First-principles data

Calculations on GaNaO₂ (space group R3̄m) (+2% biaxial strain in the (0001) plane) with r2SCAN+rVV10 yield a strain energy per atom of 9.341 meV per atom and a mean biaxial stress (tension positive) of 7.169 GPa. Calculations on ordered BeSe₀.₄Te₀.₆ (space group I4̄m2) with r²SCAN (remark: without LO-TO splitting) yield a highest phonon wavenumber at q = 0 (without LO–TO splitting) of 561 cm⁻¹. With r²SCAN, we obtain for Sn₅GeSi₃C₃ (space group Cm) a distance from silicon to the closest atom in its first coordination shell of 2.325 Å and a maximum distance from Si to its first-shell neighbors of 2.614 Å. Calculations on MoHfTiSi₆ (space group P2) with r²SCAN yield an average distance from the Hf site to its 10 nearest neighbors of 2.712 Å.